{"compound": "Nb₂Ta₂CN₃", "space_group": "P3m1, No. 156", "system": "lattice fixed to that of Nb₂Mo₂CN₃", "method": "LDA", "average DOS within approximately ±0.2 eV of the Fermi level [states/eV per atom]": 0.493}
{"compound": "In3Ga3Sb2As4", "space_group": "Cm", "method": "HSE12", "calculated band gap [eV]": 0.59}
{"compound": "Nb₅Fe", "space_group": "P4/mmm, No. 123", "system": "+0.8% (001) biaxial strain", "method": "MEAM (force field)", "minimum optical phonon frequency ω_min at the Γ point (imaginary modes negative) [cm-1]": 61.78}
{"compound": "Al4SiC4", "space_group": "P63mc", "method": "PET-OMat-S+D3(BJ) (machine-learned potential)", "minimum optical phonon frequency ω_min at the Γ point (imaginary modes negative) [cm-1]": 80.58}
{"compound": "AlB₄N₅", "space_group": "Imm2, No. 44", "system": "-1% (001) biaxial strain", "method": "GFN1-xTB (tight binding)", "E_strained − E_unstrained [meV/atom]": 2.579, "average in-plane stress (σxx + σyy)/2 (tensile > 0) [GPa]": -6.086}
{"compound": "Hg2Ge2P3As", "space_group": "C2", "method": "r²SCAN", "remark": "doubtful: the gap is so narrow that the bands may be crossed or inverted", "calculated Eg^dir [eV]": 0.095}
{"compound": "BaZrSi₂O₇", "space_group": "C2, No. 5", "system": "lattice fixed to that of SrZrSi₂O₇", "method": "HSE06+BSE", "lowest direct exciton binding energy [eV]": 1.400, "lowest optically allowed excitonic transition energy [eV]": 5.307, "refractive index at 589 nm including excitonic effects": 1.934}
{"compound": "LaGaSe2", "space_group": "P21/m", "method": "r²SCAN", "direction-averaged hole mass mh (harmonic mean) [m_0]": 0.393}
{"compound": "Sr2Mg2SiGe", "space_group": "Pmc21", "method": "HSE06", "electron band mass [m_0]": 0.36}
{"compound": "Ga₂B₂P₃Sb", "space_group": "R3m, No. 160", "method": "HSE06", "calculated Eg^dir [eV]": 1.261, "direction-averaged hole mass mh (harmonic mean) [m_0]": 0.243}
{"compound": "MgZn₃Se₂Te₂", "space_group": "P3m1, No. 156", "method": "HSE06", "calculated Eg^dir [eV]": 1.438}
{"compound": "SnBiO2Cl", "space_group": "I4mm", "method": "r²SCAN+rVV10", "mass density [g cm⁻³]": 7.046, "mean NN distance [angstrom]": 2.436, "lattice parameter a [angstrom]": 3.867, "c [angstrom]": 12.46, "⟨dNN⟩ (Cl site, 21-fold coordination) [angstrom]": 3.598}
{"compound": "OsOBr₂", "space_group": "Immm, No. 71", "system": "lattice fixed to that of OsOCl₂", "method": "HISS+SOC", "calculated band gap [eV]": 0.00}
{"compound": "BaAsF", "space_group": "Cmcm, No. 63", "system": "+2% (001) biaxial strain, out-of-plane dimension fixed", "method": "PET-MAD-S 1.6 (machine-learned potential)", "remark": "without LO-TO splitting", "maximum zone-center phonon frequency (no LO-TO splitting) [cm-1]": 231}
{"compound": "InGa₃AlP₅", "space_group": "Cm, No. 8", "method": "r²SCAN", "ε(0)": 11.3}
{"compound": "In₃AlP₄", "space_group": "R3m, No. 160", "system": "lattice fixed to that of In₃AlAs₄", "method": "HSE06", "minimum optical phonon frequency ω_min at the Γ point (imaginary modes negative) [cm-1]": 50.86}
{"compound": "Be₃Zn₂SeTe₄", "space_group": "R3m, No. 160", "system": "-1.5% axial strain in the [11-20] direction", "method": "SG4", "mean atomic volume [Å³/atom]": 23.0}
{"compound": "Sc₂InTe", "space_group": "R3m, No. 160", "method": "LDA", "mean atomic volume [Å³/atom]": 23.8}
{"compound": "ScCo4Au", "space_group": "F-43m", "method": "PBEsol", "remark": "without LO-TO splitting", "maximum zone-center phonon frequency (no LO-TO splitting) [cm-1]": 329}
{"compound": "Ni₃CuAl₄", "space_group": "P4/mmm, No. 123", "method": "HSE06", "minimum optical phonon frequency ω_min at the Γ point (imaginary modes negative) [cm-1]": 109.5}
{"compound": "CsNbI₆", "space_group": "R-3m, No. 166", "method": "HSE06", "calculated Eg^dir [eV]": 1.405}
{"compound": "BaNiGe", "space_group": "P4/nmm", "method": "MACE-MPA-0 (machine-learned potential)", "remark": "without LO-TO splitting", "maximum zone-center phonon frequency (no LO-TO splitting) [cm-1]": 199}
{"compound": "Sr₂Hf₃O₈", "space_group": "C2/m, No. 12", "method": "PBEsol", "ε∞ (isotropic average)": 3.829, "polarization-averaged long-wavelength refractive index": 1.957}
{"compound": "HfCl₂I₂", "space_group": "P2/c, No. 13", "method": "LDA", "mean atomic volume [Å³/atom]": 30.8}